{"compound": "Hf1 Ir1 Sn1", "space_group": "P-62m, no. 189", "method": "r2SCAN", "permittivity at 633 nm (ε1)": 19, "permittivity at 633 nm (ε2)": 17}